Simulation summary

CaMg2Bi2 (P-3m1), +0.5% biaxial strain in the (0001) plane by DFT-r2SCAN (remark: doubtful) -> conduction-band effective mass 0.30 m_0